Task: estimate the PBE result for the (010) intermetallic Ag<sub>2</sub>CuSn surface (P2<sub>1</sub>/m) (thickness t = 7.0 Å).
Answer: γ<sub>surf</sub> 0.67 J m-2

Q: What does r2SCAN give for the (010) surface of Ru2PtNi (Cm) (8.0 Å film) (remark: doubtful: it includes the strain energy of another functional's geometry)?
A: The γ<sub>surf</sub> is 2.66 J m-2.

Task: estimate the PBE result for the (010) intermetallic W<sub>5</sub>Mo surface (Cmmm) (thickness t = 4.5 Å).
Answer: γ<sub>surf</sub> 3.06 J m-2

When TiO2 (rutile, P42/mnm) is measured, the mean surface energy is 2.2 J/m² (anhydrous surface).
Task: estimate the RPBE result for the (110) surface plane of rutile (TiO<sub>2</sub>) (thickness t = 6.6 Å).
Answer: γ<sub>surf</sub> 0.19 J m-2

Task: estimate the r2SCAN result for the (100) intermetallic Ni<sub>3</sub>Sn surface (Pmmn) (thickness t = 4.2 Å).
Answer: γ<sub>surf</sub> 1.52 J m-2

Task: estimate the LDA result for the (10-10) surface of Sc2VN3 (P-3m1) (7.9 Å film).
Answer: γ<sub>surf</sub> 2.84 J m-2

Task: estimate the PET-OMat-S (machine-learned potential) result for the (11-20) CuPt-ordered In<sub>2</sub>AsSb surface (R3m) (thickness t = 4.5 Å).
Answer: γ<sub>surf</sub> 0.31 J m-2

Q: What does PBE give for the (11-20) intermetallic PtCuAl<sub>3</sub> surface (P3m1) (thickness t = 8.5 Å)?
A: The γ<sub>surf</sub> is 1.17 J m-2.

Task: estimate the PET-MAD-S 1.6 (machine-learned potential) result for the (100) intermetallic MgZr<sub>2</sub>TiBi<sub>2</sub> surface (Immm) (thickness t = 8.3 Å).
Answer: γ<sub>surf</sub> 1.09 J m-2

Q: What does PBE give for the (11-20) surface of PbSnSe2 (R-3m) (4.3 Å film)?
A: The γ<sub>surf</sub> is 0.15 J m-2.

Experimentally, CdO (Fm-3m) has a mean surface energy of 0.5 J/m² (rough surface enthalpy from heat of dissolution of powder, heat of solution calorimetry).
Q: What does LDA give for the (001) B1 CdO surface (thickness t = 7.1 Å) (remark: doubtful: it includes the strain energy of another functional's geometry)?
A: The γ<sub>surf</sub> is 0.86 J m-2.

Task: estimate the LDA result for the (100) surface plane of molybdenum ruthenium nitride MoRuN<sub>2</sub> (Pnnm) (thickness t = 9.9 Å) (remark: doubtful: it includes the strain energy of another functional's geometry).
Answer: γ<sub>surf</sub> 1.60 J m-2

Task: estimate the PET-OMat-S+D3(BJ) (machine-learned potential) result for the (11-20) surface of HgZnS2 (P3m1) (5.9 Å film).
Answer: γ<sub>surf</sub> 0.43 J m-2

Q: What does PW91 give for the (10-10) surface plane of molybdenum phosphide MoP (P6<sub>3</sub>/mmc) (thickness t = 11.1 Å) (remark: doubtful: it includes the strain energy of another functional's geometry)?
A: The γ<sub>surf</sub> is 1.37 J m-2.

Q: What does PET-OMat-S (machine-learned potential) give for the (100) surface plane of nickel gallium arsenide Ni<sub>2</sub>GaAs (Pmn2<sub>1</sub>) (thickness t = 3.5 Å)?
A: The γ<sub>surf</sub> is 0.92 J m-2.

Task: estimate the LDA (VWN) result for the (001) FeB-type TiSi surface (Pnma) (thickness t = 19.9 Å) (remark: doubtful: it includes the strain energy of another functional's geometry).
Answer: γ<sub>surf</sub> 2.86 J m-2

Q: What does PBEsol give for the (100) surface of KLaTi2O6 (I-42m) (8.2 Å film)?
A: The γ<sub>surf</sub> is 1.00 J m-2.

Task: estimate the PET-OMat-S (machine-learned potential) result for the (11-20) PbGeCSi surface (R3m) (thickness t = 7.7 Å).
Answer: γ<sub>surf</sub> 0.79 J m-2

Task: estimate the PBE result for the (010) intermetallic NbW surface (Cmme) (thickness t = 9.1 Å).
Answer: γ<sub>surf</sub> 2.68 J m-2

Task: estimate the MACE-MPA-0 (machine-learned potential) result for the (10-10) surface plane of potassium aluminum molybdenum oxide KAlMo<sub>2</sub>O<sub>8</sub> (P-3m1) (thickness t = 4.9 Å).
Answer: γ<sub>surf</sub> 1.74 J m-2

Q: What does PBEsol give for the (10-10) intermetallic InAl<sub>2</sub> surface (P-3m1) (thickness t = 10.6 Å)?
A: The γ<sub>surf</sub> is 0.56 J m-2.

Q: What does PET-MAD-S 1.6 (machine-learned potential) give for the (101) surface plane of ruthenium nickel silicide RuNiSi<sub>4</sub> (P4/mmm) (thickness t = 12.8 Å)?
A: The γ<sub>surf</sub> is 1.06 J m-2.

Task: estimate the r2SCAN result for the (0001) hexagonal WSi<sub>2</sub> surface (thickness t = 6.6 Å).
Answer: γ<sub>surf</sub> 2.10 J m-2

Task: estimate the PET-OMat-S (machine-learned potential) result for the (100) surface of TiTaSi2 (Immm) (3.6 Å film).
Answer: γ<sub>surf</sub> 1.90 J m-2

Task: estimate the PBEsol result for the (001) Fe<sub>2</sub>SbAsS<sub>2</sub> surface (P-1) (thickness t = 10.8 Å) (remark: doubtful).
Answer: γ<sub>surf</sub> 1.22 J m-2

Task: estimate the LDA result for the (110) surface plane of titanium tantalum niobium carbide TiTaNb<sub>2</sub>C<sub>4</sub> (P4mm) (thickness t = 11.1 Å) (remark: doubtful: it includes the strain energy of another functional's geometry).
Answer: γ<sub>surf</sub> 2.03 J m-2

Task: estimate the PBE+D3(BJ) result for the (010) surface plane of sodium bismuth sulfide NaBiS<sub>2</sub> (Fdd2) (thickness t = 8.8 Å) (remark: doubtful: it includes the strain energy of another functional's geometry).
Answer: γ<sub>surf</sub> 0.45 J m-2

Q: What does SevenNet-0 (machine-learned potential) give for the (100) surface plane of lanthanum gold silicide LaAu<sub>2</sub>Si<sub>2</sub> (I4/mmm) (thickness t = 6.6 Å)?
A: The γ<sub>surf</sub> is 0.73 J m-2.

Q: What does MACE-MPA-0 (machine-learned potential) give for the (110) surface of CdPdO2 (Pmna) (3.5 Å film)?
A: The γ<sub>surf</sub> is 0.87 J m-2.

Q: What does WC give for the (11-20) InBPSb surface (P3m1) (thickness t = 7.8 Å) (remark: doubtful: it includes the strain energy of another functional's geometry)?
A: The γ<sub>surf</sub> is 0.55 J m-2.

Q: What does PET-OMat-S (machine-learned potential) give for the (10-11) intermetallic Au<sub>4</sub>Ag surface (R-3m) (thickness t = 10.1 Å)?
A: The γ<sub>surf</sub> is 0.80 J m-2.

Q: What does rigid-ion Morse (force field) give for the (001) TiGeO<sub>4</sub> surface (P-42<sub>1</sub>m) (thickness t = 11.8 Å)?
A: The γ<sub>surf</sub> is 2.38 J m-2.